| crystal | symmetry | case | theory | remark | result |
|---|---|---|---|---|---|
| Cr₂FeF₉ | Cmcm, No. 63 | - | PBE+U | - | cell length a 7.436 Å; cell length b 12.83 Å; lattice parameter c 7.569 Å |
| KSc2AgTe4 | P2/m | - | PBE | - | reciprocal of the direction-averaged inverse hole effective mass 0.245 m0 |
| GeZrTi₂O₈ | Imm2, No. 44 | - | PBE | - | conduction-band effective mass 0.90 m0 |
| FeB₂ (iron diboride) | Pnma, No. 62 | -1% biaxial strain in the (010) plane | PET-OMat-S+D3(BJ) (machine-learned potential) | without LO-TO splitting | top zone-centre optical mode 964 cm-1 |
| ordered In₀.₅Al₀.₅N | Cm, No. 8 | +3% uniaxial strain along [100], other dimensions held | LDA | - | conduction-band effective mass 0.17 m0 |
| fcc silver | - | - | SevenNet-0 (machine-learned potential) | - | E − E_hcp -0.18 meV per atom |
| Cd₅Zn₅S₂Te₈ | Cm, No. 8 | - | MACE-MPA-0 (machine-learned potential) | - | softest optical mode frequency at q = 0 (negative if unstable) 22.63 cm-1 |
| Y (yttrium) | Fm3̄m, No. 225 | at 6 GPa | PBE | - | average DOS within approximately ±0.2 eV of the Fermi level 1.338 states/eV per atom; enthalpy difference with respect to the hcp phase 9.790 meV per atom |